DFT results

monoclinic ThTeSeI₂ (space group C2/m); r²SCAN+rVV10; calculated least direct gap 1.66 eV; calculated band gap with spin-orbit coupling 1.50 eV
orthorhombic ZnPt₃O₆ (space group Cmmm); r2SCAN; calculated least direct gap 0.56 eV; calculated band gap with spin-orbit coupling 0.48 eV
monoclinic SrPb₂O₂Br₂ (space group C2/m); r²SCAN+rVV10; calculated least direct gap 2.82 eV; calculated band gap with spin-orbit coupling 2.67 eV
monoclinic YCrI₆ (space group C2); r²SCAN+U+rVV10; calculated least direct gap 1.43 eV; calculated band gap with spin-orbit coupling 0.96 eV
VO3 (space group C2/m); r²SCAN+rVV10; calculated least direct gap 0.46 eV
monoclinic CrF₄ (space group C2/c); r²SCAN+U+rVV10; calculated least direct gap 1.32 eV
hexagonal BaFe₄O₇ (space group P6₃/m); r²SCAN+U; calculated least direct gap 2.42 eV
monoclinic Ba₂Ca(BO₃)₂ (space group C2/m); r2SCAN; calculated least direct gap 4.82 eV